DFT results

AMSET without the carriers' screening of phonons (r²SCAN's bands fitted to HSE06's, with spin-orbit coupling) run on BaCu2GeTe4 (P3121), temperature: 600, bands: hse06, carriers: electrons, doping: 19 finished: AMSET-calculated electron mobility μ_e at 600 K = 33 cm²/Vs, electron mobility μ_e at 600 K along the second-highest-mobility axis (AMSET) = 38 cm²/Vs, ratio of POP to total scattering rate for electrons in the pristine crystal at T = 600 K = 97 %, polar optical phonon scattering rate of electrons in the pure crystal at 600 K = 67.2 per ps, AMSET-calculated mobility at 600 K for an electron concentration of 10¹⁹ cm⁻³ = 28 cm²/Vs, σ (AMSET, n_e = 10¹⁹ cm⁻³, T = 600 K) = 44 S/cm
r²SCAN+D4 run on La2Sc2TeSe5 (Amm2) finished: atomic volume = 26.1 Å^3/atom
strained cells' stresses (r²SCAN+rVV10) run on Ag3InGa2Se6 (I-4) finished: longitudinal elastic stiffness given to AMSET = 75 GPa
r²SCAN+rVV10 run on MoB2S4 (R3m), temperature: 300 finished: four-phonon scattering fraction for heat-carrying modes at room temperature from the Boltzmann transport equation with r2SCAN = 2.0 %, κ-weighted median phonon MFP (r2SCAN, BTE, 300 K) = 165.2 nm
r²SCAN+U run on Bi3Ni2Sb3O14 (C2) finished: ΔE_f = -1.53 eV/atom
r²SCAN with the gap of HSE06, with independent particles run on Zn3TiGe2N6 (Pna2_1) finished: extinction coefficient κ of the film at a wavelength of 532 nm = 0.00, n (film, λ = 532 nm) = 2.45
r²SCAN run on L12 Mg3In (Pm-3m) finished: intermediate principal plasma energy normalized to the largest = 1, solar absorptance of a flat surface = 16 %, light transmittance τ_v of a layer of thickness 10 nm under daylight illumination = 19 %, plasmonic quality factor −ε_1/ε_2 at 633 nm = 1.76, reflectance R at λ = 633 nm = 84 %, polarization contrast in reflectance at 633 nm = 0 points
r²SCAN+rVV10 run on GeTe2 (I-42d) finished: volumetric mass density = 5.36 g cm⁻³, decomposition energy (negative if stable) = 25 meV/atom, crystal binding energy relative to isolated atoms = 3.04 eV/atom